When Br at the O position in ferric oxide (R$\bar{3}$c) (on 1 of 24 sublattice sites) is calculated with HISS (remark: doubtful: the cells may be in different spin or electronic states, so their differences needn't come from the stated change), the total spin magnetic moment of the cell is 55 μ_B.
When the (11$\bar{2}$0) face of MgCd$_3$S$_3$Se (P3m1) (10.4-Å-thick slab) is calculated with DFT (r2SCAN), the ionisation energy is 6.17 eV.
We ran DFT (LDA) on a neutral Cs vacancy in CsCu4Se3 (P4/mmm) (32-atom cell) and found that its density of states within about 0.4 eV of the Fermi energy is 0.544 states/eV per atom.
When HfNbTa$_6$C$_4$ (Cm) is calculated with DFT (r2SCAN), the density is 13.77 g/cm³, the mean nearest-neighbor separation is 2.197 Å, the unit-cell parameter a is 9.973 Å, the b-axis length is 6.264 Å, the cell parameter along the c axis is 7.367 Å and the angle between the a and c axes of the conventional cell is 132.6 °.
When Ga2Al3BAs6 (Cm) is calculated with MACE-MPA-0 (machine-learned potential), the formation enthalpy is -0.26 eV atom⁻¹.
We ran r2SCAN+rVV10 on CrPtNi$_3$ (C2/m) and found that its density of states within about 0.2 eV of the Fermi energy is 1.416 states/eV per atom.
We ran DFT (LDA) on In at the Mg position in magnesium acetylide (P4$_2$/mnm) (on 1 of 16 sublattice sites) (remark: doubtful: the cell's symmetry or starting geometry may have kept it from a lower structure) and found that its calculated largest gap near E$_F$ is 2.425 eV and its calculated electronic gap between occupied and empty levels is 0.000 eV.
When an atomically thin sheet of Hf$_2$TiTe$_6$ (C2/m) (1-layer slab) is calculated with r2SCAN+D3(BJ), the density of states within about 0.2 eV of the Fermi energy is 0.290 states/eV per atom.
When Y25Sb5Se18Cl2 (P1) (middle pair) is calculated with DFT (r2SCAN), the density of states within about 0.4 eV of the Fermi energy is 0.478 states/eV per atom.
When 2Ha-tantalum diselenide is calculated with rMS-RPBEl, the density of states within about 0.4 eV of the Fermi energy is 0.632 states/eV per atom.
When neutral interstitial N in Ga$_3$B$_3$NAs$_5$ (P2) (24 atoms per supercell) is calculated with r2SCAN+rVV10, the calculated electronic gap between occupied and empty levels is 0.000 eV.
When the (001) face of Na$_3$Ca$_2$TaO$_6$ (Fddd) (14.6-Å-thick slab) is calculated with hybrid DFT (HSE06), the ionisation energy is 4.59 eV.